DFT results

Q: What does hybrid DFT (HSE06) give for Al3 In1 N6 Sc2 (space group P-3m1)?
A: The E_f is -1.25 eV per atom.

Q: What does hybrid DFT (HSE06) give for Al1 O6 Sr2 V1 (space group Fm-3m)?
A: The E_f is -2.95 eV per atom.

Q: What does DFT (r2SCAN) give for Hg2 Pb1 S5 Se1 Zn3 (space group Cm) (remark: doubtful)?
A: The m_h* (harmonic average over directions) is 0.659 m_0.

Task: estimate the GFN1-xTB (tight binding) result for Ga4 N1 P3 (space group R3m) (remark: without LO-TO splitting).
Answer: highest Γ-point phonon frequency 430 cm⁻¹

Q: What does DFT (PBEsol) give for ordered SnSe0.5S0.5 (space group C2/m) (remark: without LO-TO splitting)?
A: The highest Γ-point phonon frequency is 194 cm⁻¹.

Q: What does DFT (PBEsol) give for Cd1 Hg3 Se1 Te3 (space group R3m)?
A: The K_0 is 43 GPa.

Task: estimate the DFT-LDA result for Ge2 V1 (space group P6_222) (constrained to the TiGe2 lattice) (remark: doubtful).
Answer: total magnetic moment per atom 0.00 μ_B/atom

Task: estimate the r2SCAN+SOC result for Hf1 Zr2 (space group P6/mmm).
Answer: volume per atom 22.6 Å^3/atom

Task: estimate the DFT (r2SCAN) result for La1 Li1 Mg1 Pd2 (space group I-4m2).
Answer: DOS within ~0.2 eV of E_F 0.462 states/eV per atom

Q: What does HSE12s give for LT-TiPtGe (at a pressure of 15 GPa)?
A: The volume per atom is 16.1 Å^3/atom.

Task: estimate the PBEsol+DMFT result for Ga1 Pd2 Y3 (space group P4/mmm).
Answer: computed E_g 0.00 eV

Q: What does DFT (PBEsol) give for NiAs-type SnCu (sheared by +1.5% between the [0001] and [11-20] axes)?
A: The lowest ω_opt(Γ) (< 0 if imaginary) is 111.7 cm⁻¹.